Simulation summary

We ran DFT (r2SCAN) on the (11$\bar{2}$0) face of GaAlSbAs [R3m] (6.3-Å-thick slab) and found that its mean distance to the nearest neighbour is 2.495 Å, its distance between the film's outermost nuclei is 4.890 Å and its shortest distance between two atoms is 2.423 Å.
When the (110) face of HfTiGe$_2$Si$_2$ [F222] (6.6-Å-thick slab) is calculated with AM05, the work function is 4.48 eV.
We ran RPBE on CsKS [F$\bar{4}$3m] and found that its volume is 43.5 Å³/atom.
We ran DFT-PBEsol on a neutral Ge-on-Si antisite in Si2GeSn [P-4m2] (32-atom cell, from the pure elements) and found that its defect formation energy is -0.13 eV.
When SiGeCO$_6$ [P2] is calculated with MACE-MPA-0+D3(BJ) (machine-learned potential) (remark: doubtful: the cell and its end members may not have kept one structure), the energy of mixing from Si2GeO6 and GeC2O6 in the C222 structure is -4.043 meV/atom.
When an ultrathin sheet of Hf$_4$S$_4$Te$_3$Se is calculated with DFT (r2SCAN), the electron affinity is 5.04 eV.
When the (10$\bar{1}$1) face of PtCu$_4$ [R$\bar{3}$m] (9.1-Å-thick slab) is calculated with MACE-MPA-0 (machine-learned potential), the surface energy is 1.54 J/m2.
We ran hybrid DFT (HSE06) on a sheet of NiClI [R3m] (1 layer) (remark: doubtful) and found that its electron affinity is 3.63 eV.
We ran revPBE+D3 on sodium [Im$\bar{3}$m] and found that its density of states within about 0.4 eV of the Fermi level is 0.485 states/eV per atom.
We ran rev-vdW-DF2 on the (010) face of IrNiGeSi [Pmc2$_1$] (11.8-Å-thick slab) (remark: doubtful: it includes the strain energy of another functional's geometry) and found that its surface energy is 2.68 J/m2.
When In$_6$Sn [C2/m] is calculated with DFT-PBE, the density of states within about 0.2 eV of the Fermi level is 0.442 states/eV per atom.
We ran DFT-PBEsol on the (101) face of cobalt distannide [I4/mcm] (10.2-Å-thick slab) and found that its surface energy is 0.94 J/m2.